YRhPdZn (#216), (110) surface plane, 4.5 Å thick by LDA => vacuum work function 3.26 eV
Mg3Ga2Al (#72), (010) surface plane, 14.2 Å thick by HSE (remark: doubtful) => vacuum work function 3.56 eV
NbCo3, (0001) slab, about 14 Å thick, with copper in place of the outermost cobalt by GGA-PBEsol => vacuum work function 4.91 eV
HfTi5In6 (#71), (001) surface plane, 6.3 Å thick by HSE => vacuum work function 4.17 eV
BaSrCuGe (#160), (11-20) surface plane, 6.5 Å thick by GGA-PBEsol => vacuum work function 2.71 eV
Sc3AuAl2 (#123), (110) surface plane, 9.6 Å thick by r²SCAN+SOC => vacuum work function 3.69 eV
Zr2Ge (#189), (10-10) surface plane, 19.2 Å thick by optB86b-vdW => vacuum work function 3.83 eV
ZrTaRu, (110) slab, about 11 Å thick, with rhodium in place of the outermost ruthenium by LDA => vacuum work function 3.76 eV
Hf2ZrC3 (#139), (110) surface plane, 6.9 Å thick by r²SCAN => vacuum work function 3.78 eV
CrMnAl2 (#99), (110) surface plane, 8.2 Å thick by HSEsol => vacuum work function 4.82 eV
Sc2Cu2Bi (#127), (101) surface plane, 10.0 Å thick by r²SCAN => vacuum work function 3.29 eV
Mg6In2N (#225), (111) surface plane, 20.4 Å thick by optB86b-vdW => vacuum work function 3.99 eV
HfZr2NbN4 (#166), (11-20) surface plane, 4.8 Å thick by r²SCAN => vacuum work function 3.34 eV
Hf5Zn (#65), (010) surface plane, 12.9 Å thick by r²SCAN+SOC => vacuum work function 3.88 eV
Mg3La4Ge (P4/mmm), (110) surface, 13.9 Å film by r²SCAN+SOC => vacuum work function 3.29 eV
Hf4ZrC2N3 (#107), (110) surface plane, 6.8 Å thick by HSE (remark: doubtful) => vacuum work function 2.50 eV